First-principles data

BEEF-vdW gives TaWV₂S₈ [Pmm2, #25] (spin-restricted) (remark: doubtful: it includes the strain energy of another functional's geometry) a ΔE with respect to the FM-initialized state of 52.85 meV per V atom.
PBEsol predicts that HfZrIr2Co2Tl2 [P-4m2] has a formation energy of -0.18 eV atom⁻¹.
PBEsol gives CoPO [P2₁3, #198] a m_e* of 1.72 m0.
vdW-DF2 predicts that ordered In₀.₈Al₀.₂P₀.₂As₀.₈ [Imm2, #44] has a formation energy of -0.30 eV atom⁻¹.
v2-sregTM predicts that HgVS₂ [Pmc2₁, #26] (ferromagnetically ordered) has a N(E) within ~0.4 eV of E_F of 0.394 states/eV per atom, a spin polarization around the Fermi energy of -46.37 % and a largest on-site spin moment of 0.675 μB.
EAM (force field) gives W3Mo4 [Fmm2] (at 2 GPa) an average volume per atom of 15.7 A^3/atom.
r2SCAN gives NaBaVF₆ [P312, #149] an average volume per atom of 16.3 A^3/atom.
LDA gives Zr₂FeN [P6₃/mmc, #194] a formation energy of -0.96 eV atom⁻¹.